ωB97M-V//ωB97X-D3(BJ) gives gaseous Cu(nacnac)(SMe2) (name: (dimethyl sulfide)(N,N'-dimethyl-2,4-pentanediiminato)copper) (remark: the ion is at best metastable) a Cu-centred 4s character of the orbital holding the additional electron in the fragmented anion of 63 %, a N-centred 2p character of the orbital holding the additional electron in the fragmented anion of 4 %, a proportion of the fragmented anion's extra-electron orbital not accounted for by shells occupied in the isolated atoms of 24 % and an rms radius of the added electron's orbital after fragmentation of the anion of 2.9 Å.